Calculations on the La-Ni-Cu compound LaNi₄Cu (#65) with DFT (r2SCAN) yield a σ_abs/V for a small spherical nanoparticle in water at λ = 400–700 nm of 16 μm²/μm³ and a σ_abs/V for a small spherical nanoparticle in water at λ = 700–1350 nm of 4.0 μm²/μm³.
With DFT (r2SCAN), we obtain for lanthanum disilicide (#191) a σ_abs/V for a small spherical nanoparticle in water at λ = 400–700 nm of 20 μm²/μm³ and a σ_abs/V for a small spherical nanoparticle in water at λ = 700–1350 nm of 4.3 μm²/μm³.
With DFT (r2SCAN), we obtain for the Mg-Zr-Al compound MgZr₂Al (#123) a σ_abs/V for a small spherical nanoparticle in water at λ = 400–700 nm of 17 μm²/μm³ and a σ_abs/V for a small spherical nanoparticle in water at λ = 700–1350 nm of 6.2 μm²/μm³.
Calculations on the Ti-Ta-Sn compound Ti₅TaSn₂ (#115) with DFT (r2SCAN) yield a σ_abs/V for a small spherical nanoparticle in water at λ = 400–700 nm of 15 μm²/μm³ and a σ_abs/V for a small spherical nanoparticle in water at λ = 700–1350 nm of 4.5 μm²/μm³.
Calculations on the Sc-Pd-Au compound ScPd₅Au₂ (#55) with DFT (r2SCAN) yield a σ_abs/V for a small spherical nanoparticle in water at λ = 400–700 nm of 15 μm²/μm³ and a σ_abs/V for a small spherical nanoparticle in water at λ = 700–1350 nm of 4.1 μm²/μm³.
Calculations on calcium gold silicide (Ca₃Au₇Si₄) (#44) with DFT (r2SCAN) yield a σ_abs/V for a small spherical nanoparticle in water at λ = 400–700 nm of 15 μm²/μm³ and a σ_abs/V for a small spherical nanoparticle in water at λ = 700–1350 nm of 5.7 μm²/μm³.
With DFT (r2SCAN), we obtain for titanium zinc gallium nitride (Ti₄ZnGaN₂) (#187) a σ_abs/V for a small spherical nanoparticle in water at λ = 400–700 nm of 15 μm²/μm³ and a σ_abs/V for a small spherical nanoparticle in water at λ = 700–1350 nm of 5.0 μm²/μm³.
With DFT (r2SCAN), we obtain for lithium carbide (LiC₆) (#191) a σ_abs/V for a small spherical nanoparticle in water at λ = 400–700 nm of 45 μm²/μm³ and a σ_abs/V for a small spherical nanoparticle in water at λ = 700–1350 nm of 11 μm²/μm³.